{"compound": "Ca2Mg10AlIn2Ga", "space_group": "C2, No. 5", "method": "DFT-PBEsol", "density [g cm⁻³]": 2.921, "avg. NN distance r_NN [angstrom]": 2.949, "mean bond length at the Ga site for 9-fold coordination [angstrom]": 3.005, "mean bond length at the Al site for 9-fold coordination [angstrom]": 3.028}